First-principles data

We ran PBEsol at r2SCAN's lattice on the complex formed by a carbon dopant on an aluminum site and a silicon dopant on an aluminum site (CAl–SiAl) in alpha-Al2O3 (R-3c, no. 167) (charge 0, C3 symmetry, local vibrational mode: the only one) (remark: its lab check passed, but had no case like this) and found that its vibrational frequency in the harmonic approximation is 943 cm-1.

When aqueous-phase Si–Cl bond breaking induced by the OH⁻ ion in Si(SiH3)3–Cl (model cluster for halogen-etched silicon) (direct mechanism with no adduct intermediate, 3 additional explicit waters, etchant concentration 1 mol/L) is calculated with ωB97M-V/C-PCM//B3LYP-D4 (remark: this method missed its lab check; the change with temperature is unreliable; rough, as its top isn't a saddle), the base-10 logarithm of the per-bond Eyring rate in s⁻¹ at 80 °C and an etchant concentration of 1 mol L⁻¹ is 5.0.